Task: estimate the transition-state theory on r2SCAN+rVV10 result for the reaction O-H* + HfCpCl3 → O-Hf(C5H5)Cl2* + HCl (HfCpCl3 = trichloro(cyclopentadienyl)hafnium) at a full inhibitor layer of bis(dimethylamino)dimethylsilane (bound by SiMe2(NMe2)2 + H* → SiC4H12N* + C2H7N; 2.1 per nm²) on amorphous SiO2 surface with an OH density of 4.1 nm⁻² (1.45 nm² cell, gas at 10 Pa) (remark: not checked against measurements; one patch of a glass that a learned potential made; the slab has a lower form; with estimated vibrations).
Answer: activation energy for reaction out of the adsorbed state from the Arrhenius equation at 250 °C 0.94 eV, log10 of the first-order pre-exponential factor for reaction of the adsorbed species in s⁻¹ at 250 °C 11.2, log10[k(250 °C)/s⁻¹] for the adsorbed precursor state reacting 2.2, log10 of the reverse rate constant in s⁻¹ at 250 °C 11.0 and log10 of the reactive sticking coefficient at 250 °C -9.3